rock salt lead selenide, interstitial As ($\mathrm{As_{i}}$)
functional: HSE06
remark: a lower state may be missing; a charge may not be stable; a further charge may be stable; this method missed its lab check
highest stable charge: 3 e